At the ωB97X-D3(BJ) level, the homogeneous gas-phase protolytic reaction between PtF₆ and HCl producing PtClF₅ and HF shows a length of the reacting Pt–F bond in the first reactant of 1.82 angstrom, a MBO(Pt–F) for the reacting bond in the first reactant of 0.93, a Hirshfeld atomic charge on platinum in reactant 1 of 1.05 e, a reacting H-Cl bond distance in reactant 2 of 1.28 angstrom and a Mayer bond order of the reacting H-Cl bond in the second reactant of 0.99.